First-principles data

formula	space group	functional	remark	result	experimental value
rock-salt AgF	Fm-3m	r2SCAN	-	ΔHf -1.14 eV atom⁻¹	formation enthalpy -48.5 kcal/mol (NaCl type, 298 K)
9R-BaO3Ru	R-3m	r2SCAN+D4	the same as without the splitting, since it is a metal in r²SCAN+D4	highest phonon frequency as q → 0 including the nonanalytic term 642 cm^-1	-